- rhombohedral CaHfO3 [R-3c]: PET-MAD-S 1.6 (machine-learned potential) relative energy E_rel (reference: Imma structure) 6.29 meV per atom